Computed values

Crystal, System, Theory, Remark, Nuclear quadrupole coupling constant C_Q of ⁶⁷Zn [MHz], Electric-field-gradient (EFG) asymmetry η
a-InGaZnO4 obtained at a quenching rate of 270 K ps⁻¹, "Zn atom (bonded to 4 O at 1.91 to 2.07 Å), defect-free, melt-quenched sample 6", r2SCAN, such values missed their lab check; a learned potential made the glass, -14.8, 0.78